Simulation summary

Formula & Space group & System & Theory & Remark & Result \\
\hline
Ta2Pd & I4/mcm & - & DFT (PBEsol) & doubtful: two programs disagree under PBEsol & extinction coefficient at 589 nm 3.834 \\
ZrTa2N & P4/nmm & - & DFT (PBEsol) & doubtful: two programs disagree under PBEsol & extinction coefficient at 589 nm 3.283 \\
orthorhombic HfWSi & Pnma, orthorhombic & - & DFT (PBEsol) & doubtful: two programs disagree under PBEsol & extinction coefficient at 589 nm 2.642; extinction coefficient at 193 nm 2.062 \\
rock-salt cadmium(II) telluride & - & - & DFT (PBEsol) & doubtful: two programs disagree under PBEsol & extinction coefficient at 589 nm 0.982; extinction coefficient at 193 nm 1.747 \\
tetragonal Cr$_8$InGa & P4/m, tetragonal & SL with (m, n) = (1, 1) & DFT (PBEsol) & not the ground state; doubtful: two programs disagree under PBEsol & extinction coefficient at 589 nm 4.203 \\
cubic PtMg$_3$ & Pm-3m, cubic & - & DFT (PBEsol) & doubtful & extinction coefficient at 589 nm 3.992 \\